{"formula": "Al(N(CH3)2)3 adsorbed on Al-terminated θ-CuAl2(001) precovered with 21.9 Cu per nm²", "case": "periodic surface cell of 1.83 square nanometres", "xc": "RPBE//rev-vdW-DF2", "remark": "the same calculation in rev-vdW-DF2 missed its lab check on clean surfaces; the surface itself rearranges; the layer has a lower arrangement that the search missed; the layer is metastable", "binding energy to the surface (negative if bound) [eV]": -0.97, "ΔE_ads relative to the clean surface (positive = weaker adsorption) [eV]": 0.10}